At the HSE06 level, tetragonal BaTiO3 (space group P4mm) (remark: doubtful: it includes the strain energy of another functional's geometry) shows an energy relative to the Amm2 structure of 1.66 meV/atom.